A Si atom (in SiH3; bonded to 3 H, and to As of the surface) of the adsorbed product of the step SiH3(NiPr2) → SiH3* + NiPr2* on bare GaAs(110) (coverage 0.74 per nm²) was studied in r2SCAN+rVV10 (remark: the product may have lower forms), where its d_min(Si–H) equals 1.48 Å, its largest bond length d(Si–H) equals 1.49 Å, its adsorbate–surface Si–As bond length equals 2.35 Å and its vertical position with respect to the top non-H surface atom prior to adsorption equals 1.3 Å. A Si atom (in H7NSi3; bonded to 2 H and N, and to N of the surface; one of 2 alike) of reacted trisilylamine (split into H7NSi3 (on N) and 2 × H (on Al)) on bare AlN(10-10) (coverage 1.08 per nm²) was studied in r2SCAN+rVV10 (remark: other products may be lower), where its d_min(Si–H) equals 1.47 Å, its largest bond length d(Si–H) equals 1.58 Å, its internuclear distance of the silicon-nitrogen bond equals 1.72 Å, its adsorbate–surface Si–N bond length equals 1.71 Å and its vertical position with respect to the top non-H surface atom prior to adsorption equals 1.7 Å. A Si atom (in SiH3; bonded to 3 H, and to 3 Cu of the surface) of the adsorbed product of the step SiH3(NiPr2) → SiH3* + NiPr2* on bare (111)-oriented copper surface (coverage 1.14 per nm²) was studied in r2SCAN+rVV10 (remark: the product may have lower forms), where its d_min(Si–H) equals 1.49 Å, its largest bond length d(Si–H) equals 1.57 Å, its shortest adsorbate–surface Si–Cu distance equals 2.40 Å, its length of the longest bond from silicon to surface copper equals 2.44 Å and its vertical position with respect to the top non-H surface atom prior to adsorption equals 2.0 Å. Within r2SCAN+rVV10, a Si atom (in SiH2; bonded to 2 H, and to 2 Si and 2 Ti of the surface) of reacted SiH3Cl (split into SiH3 (on Si and Ti) and Cl (on Ti)) on bare C54-TiSi2(001) (coverage 0.64 per nm²) (remark: the thin slab distorts; the surface is metastable, as it has a lower form; other products may be lower) is found to have a d_min(Si–H) of 1.48 Å, a largest bond length d(Si–H) of 1.72 Å, a length of the Si–Si bond to the surface of 2.33 Å, an adsorbate–surface Si–Ti bond length of 2.88 Å and a vertical position with respect to the top non-H surface atom prior to adsorption of 1.6 Å. Within r2SCAN+rVV10, a Si atom (bonded to 3 H, and to O of the surface) of intact adsorbed SiH3Cl on hydroxylated (-111) surface of monoclinic HfO2 with 2.3 terminal and 2.3 bridging OH groups per nm² (coverage 0.76 per nm²) (remark: partly dissociated, with a bond stretched by over 18%; at best metastable, as a reacted form is lower) is found to have a d_min(Si–H) of 1.46 Å, a largest bond length d(Si–H) of 1.55 Å, an adsorbate–surface Si–O bond length of 1.69 Å and a vertical position with respect to the top non-H surface atom prior to adsorption of 0.6 Å.